According to r²SCAN, dehydrated K-natrolite (Al₂K₂O₁₀Si₃) has a F_vib(50 K) of 88 meV atom⁻¹, a F_vib(100 K) of 86 meV atom⁻¹, a F_vib(200 K) of 76 meV atom⁻¹, a F_vib(298 K) of 60 meV atom⁻¹, a F_vib(600 K) of -21 meV atom⁻¹ and a F_vib(1000 K) of -180 meV atom⁻¹.

At the r²SCAN level, tetragonal iron aluminum boride (FeAl₂B₂) (space group P4/mbm, #127) shows a F_vib(50 K) of 76 meV atom⁻¹, a F_vib(100 K) of 76 meV atom⁻¹, a F_vib(200 K) of 70 meV atom⁻¹, a F_vib(298 K) of 59 meV atom⁻¹, a F_vib(600 K) of -12 meV atom⁻¹ and a F_vib(1000 K) of -159 meV atom⁻¹.

According to r²SCAN, cubic magnesium cobalt sulfide (MgCo₂S₄) (space group Fd3̄m, #227) has a F_vib(50 K) of 52 meV atom⁻¹, a F_vib(100 K) of 50 meV atom⁻¹, a F_vib(200 K) of 41 meV atom⁻¹, a F_vib(298 K) of 23 meV atom⁻¹, a F_vib(600 K) of -71 meV atom⁻¹ and a F_vib(1000 K) of -254 meV atom⁻¹.

According to r²SCAN, orthorhombic CoS₃Sb (space group Pnma, #62) has a F_vib(50 K) of 42 meV atom⁻¹, a F_vib(100 K) of 39 meV atom⁻¹, a F_vib(200 K) of 25 meV atom⁻¹, a F_vib(298 K) of 1 meV atom⁻¹, a F_vib(600 K) of -114 meV atom⁻¹ and a F_vib(1000 K) of -325 meV atom⁻¹.

According to r2SCAN+rVV10, Ca(NH3)2(BH4)2 (space group Pbcn) has a F_vib(50 K) of 223 meV atom⁻¹, a F_vib(100 K) of 222 meV atom⁻¹, a F_vib(200 K) of 216 meV atom⁻¹, a F_vib(298 K) of 206 meV atom⁻¹, a F_vib(600 K) of 155 meV atom⁻¹ and a F_vib(1000 K) of 50 meV atom⁻¹.

According to r2SCAN+rVV10, monoclinic ordered AgInTe₁.₅S₀.₅ (space group C2, #5) has a F_vib(50 K) of 20 meV atom⁻¹, a F_vib(100 K) of 12 meV atom⁻¹, a F_vib(200 K) of -19 meV atom⁻¹, a F_vib(298 K) of -60 meV atom⁻¹, a F_vib(600 K) of -232 meV atom⁻¹ and a F_vib(1000 K) of -520 meV atom⁻¹.

At the r²SCAN level, Chevrel-phase Mo₃Se₄ shows a F_vib(50 K) of 31 meV atom⁻¹, a F_vib(100 K) of 27 meV atom⁻¹, a F_vib(200 K) of 8 meV atom⁻¹, a F_vib(298 K) of -22 meV atom⁻¹, a F_vib(600 K) of -157 meV atom⁻¹ and a F_vib(1000 K) of -396 meV atom⁻¹.

At the r2SCAN+U level, orthorhombic CoO₄P (space group C222₁, #20) shows a F_vib(50 K) of 88 meV atom⁻¹, a F_vib(100 K) of 85 meV atom⁻¹, a F_vib(200 K) of 75 meV atom⁻¹, a F_vib(298 K) of 59 meV atom⁻¹, a F_vib(600 K) of -23 meV atom⁻¹ and a F_vib(1000 K) of -184 meV atom⁻¹.

At the r2SCAN+U level, double perovskite Ba₂CoO₆W shows a F_vib(50 K) of 56 meV atom⁻¹, a F_vib(100 K) of 54 meV atom⁻¹, a F_vib(200 K) of 42 meV atom⁻¹, a F_vib(298 K) of 22 meV atom⁻¹, a F_vib(600 K) of -78 meV atom⁻¹ and a F_vib(1000 K) of -267 meV atom⁻¹.

At the r²SCAN level, Mg2RuO4 (space group P4122) shows a F_vib(50 K) of 74 meV atom⁻¹, a F_vib(100 K) of 73 meV atom⁻¹, a F_vib(200 K) of 67 meV atom⁻¹, a F_vib(298 K) of 55 meV atom⁻¹, a F_vib(600 K) of -17 meV atom⁻¹ and a F_vib(1000 K) of -168 meV atom⁻¹.

According to r²SCAN, cubic cesium potassium iridium oxide (Cs₂KIrO₆) (space group Fm3̄m, #225) has a F_vib(50 K) of 53 meV atom⁻¹, a F_vib(100 K) of 48 meV atom⁻¹, a F_vib(200 K) of 30 meV atom⁻¹, a F_vib(298 K) of 4 meV atom⁻¹, a F_vib(600 K) of -116 meV atom⁻¹ and a F_vib(1000 K) of -331 meV atom⁻¹.

At the r2SCAN+U level, MnGaTaO6 (space group P42nm) shows a F_vib(50 K) of 74 meV atom⁻¹, a F_vib(100 K) of 73 meV atom⁻¹, a F_vib(200 K) of 66 meV atom⁻¹, a F_vib(298 K) of 52 meV atom⁻¹, a F_vib(600 K) of -24 meV atom⁻¹ and a F_vib(1000 K) of -179 meV atom⁻¹.